Calculated properties

Ca<sub>2</sub>AgAl<sub>7</sub> in P-4m2, no. 115, Cu-on-Ag substitution (Cu<sub>Ag</sub>), site fraction 1/4 by MACE-MPA-0 (machine-learned potential) -> substitution energy E<sub>sub</sub> 0.03 eV